First-principles data

According to hybrid DFT (HSE06), the (10-10) surface of La3AlVS7 (space group P63) (ending in S over S and La, from the bulk band edges) has an electron affinity of 2.93 eV.
At the r2SCAN+U level, the (100) surface of SrCaCrF7 (space group Pnma) (ending in F over CaF4, from the bulk band edges) shows an electron affinity of 3.22 eV.
According to r2SCAN+rVV10, the (01-18) surface of ordered CdTe0.5Se0.5 (space group R3m) (outermost layer Cd2TeSe, subsurface Cd2TeSe, from the bulk band edges) has an electron affinity of 4.87 eV.
According to DFT (r2SCAN), the (010) surface of CuIrF6 (space group P-1) (outermost layer F, subsurface 2 F, from the bulk band edges) has an electron affinity of 7.32 eV.
At the DFT (r2SCAN) level, the (101) surface of NaMgAs (space group P4/nmm) (ending in Na over Mg, from the bulk band edges) shows an electron affinity of 1.85 eV.
At the hybrid DFT (HSE06) level, the (0001) surface of Cs2NaCrF6 (space group R-3m) (ending in half a plane of Na over Cs, from the bulk band edges) shows an electron affinity of -0.11 eV.
At the r2SCAN+U level, the (100) surface of Y3CoO6 (space group Cmc21) (outermost layer half a plane of O, subsurface Y, half a plane of O and YCoO2, from the bulk band edges) shows an electron affinity of 3.89 eV.
According to DFT (r2SCAN), the (11-2) surface of BaSF (space group C2/m) (ending in F over BaS, from the bulk band edges) has an electron affinity of 1.61 eV.
At the DFT (r2SCAN) level, the (11-1) surface of Ba2LaNbO6 (space group C2/m) (outermost layer O, subsurface LaNbO2, from the bulk band edges) shows an electron affinity of 1.66 eV.
According to r2SCAN+U, the (11-1) surface of alpha-KMo2O2(PO4)(P2O7) (outermost layer half a plane of K, subsurface O, from the bulk band edges) has an electron affinity of 3.06 eV.
At the hybrid DFT (HSE06) level, the (001) surface of wolframite-type MnMoO4 (outermost layer O, subsurface O, from the bulk band edges) shows an electron affinity of 5.05 eV.
At the hybrid DFT (HSE06) level, the (010) surface of BaWS4 (space group P21/c) (outermost layer S, subsurface S and S, from the bulk band edges) shows an electron affinity of 4.23 eV.
According to hybrid DFT (HSE06), the (110) surface of Mg6Sn2Ge (space group Immm) (outermost layer 3 Mg, subsurface Sn2Ge, from the bulk band edges) has an electron affinity of 2.92 eV.
At the hybrid DFT (HSE06) level, the (010) surface of NaNd2IrO6 (space group P21/c) (ending in O over O and Nd, from the bulk band edges) (remark: 4f levels left out) shows an electron affinity of 3.66 eV.
According to r2SCAN+rVV10, the (100) surface of Ba4TiAs4 (space group P-43n) (outermost layer 4 Ba (out of Ba4As2), subsurface 2 Ba, 2 As, 4 As and 3 Ti, from the bulk band edges) has an electron affinity of 1.42 eV.
At the hybrid DFT (HSE06) level, the (0001) surface of TlYTe2 (space group R-3m) (ending in half a plane of Tl over Te, from the bulk band edges) shows an electron affinity of 2.35 eV.
According to hybrid DFT (HSE06), the (101) surface of In4(P2S6)3 (space group P21/c) (outermost layer 2 S (out of In2P2S6), subsurface PS3 (out of InP2S6), InPS3 (out of InP2S6), In2P2S4 (out of In2P2S6) and InP2S6, from the bulk band edges) has an electron affinity of 4.38 eV.
According to r2SCAN+U, the (001) surface of Cs2KMn3F12 (space group C2/c) (outermost layer half a plane of K, subsurface Cs, from the bulk band edges) has an electron affinity of 3.17 eV.
According to hybrid DFT (HSE06), the (110) surface of Ta2NbO7F (space group Cmmm) (outermost layer half a plane of F, subsurface O, from the bulk band edges) has an electron affinity of 5.38 eV.
According to hybrid DFT (HSE06), the (10-14) surface of O3-NaFeO2 (outermost layer O, subsurface NaFe, from the bulk band edges) has an electron affinity of 2.62 eV.
At the DFT (r2SCAN) level, the (110) surface of B3 BeSe (outermost layer BeSe, subsurface BeSe, from the bulk band edges) shows an electron affinity of 3.06 eV.
According to DFT (r2SCAN), the (110) surface of Li4Sr3Si2N6 (space group C2/m) (outermost layer half a plane of Sr, subsurface N, from the bulk band edges) has an electron affinity of -0.62 eV.
At the hybrid DFT (HSE06) level, the (01-12) surface of Na2Hf(OH)6 (space group R-3) (outermost layer H, subsurface O and Na, from the bulk band edges) shows an electron affinity of -0.09 eV.
According to r2SCAN+U, the (111) surface of Mg2NiO3 (space group C2/m) (ending in MgNiO2 over Mg2O2, from the bulk band edges) has an electron affinity of 1.31 eV.
According to hybrid DFT (HSE06), the (100) surface of Hg2Cd2ZnTe5 (space group I-4m2) (outermost layer Hg2Cd2ZnTe5, subsurface Hg2Cd2ZnTe5, from the bulk band edges) has an electron affinity of 4.56 eV.
At the DFT (r2SCAN) level, the (10-11) surface of YAB (YAl3(BO3)4) (outermost layer O, subsurface O and Al, from the bulk band edges) shows an electron affinity of 1.92 eV.
According to DFT (r2SCAN), the (101) surface of FePdTeO6 (space group P42nm) (ending in O over FeO, from the bulk band edges) has an electron affinity of 6.11 eV.
According to hybrid DFT (HSE06), the (01-12) surface of BaPb2(CO3)2F2 (space group R-3m) (outermost layer F, subsurface PbO and C, from the bulk band edges) has an electron affinity of 1.60 eV.
According to r2SCAN+rVV10, the (001) surface of CdIn2GeAs4 (space group I-42m) (ending in half a plane of In over 2 As, from the bulk band edges) has an electron affinity of 4.49 eV.
According to hybrid DFT (HSE06), the (110) surface of Hf3GeO8 (space group P-43m) (outermost layer 2 O, subsurface 2 Hf, from the bulk band edges) has an electron affinity of 1.71 eV.
According to r2SCAN+U+rVV10, the (11-1) surface of C4H8K2N4NiO10 (space group P21/c) (outermost layer K (out of KHO), subsurface O (out of CHON), half a plane of C2O2, H2O2, ON, KHO, C, CHN (out of CHON), HO (out of KHO) and HO, from the bulk band edges) has an electron affinity of 2.20 eV.
According to DFT (r2SCAN), the (110) surface of PdF2 (space group Pa-3) (outermost layer half a plane of Pd2F2, subsurface F, from the bulk band edges) has an electron affinity of 6.00 eV.